First-principles data

crystal, space group, case, functional, remark, defect formation enthalpy ΔHf [eV]
Y5Ir3, Cc, "neutral Ir-on-Y antisite (5-fold site), 32-atom cell, Y-rich", HSE, doubtful: it includes the strain energy of another functional's geometry, 3.9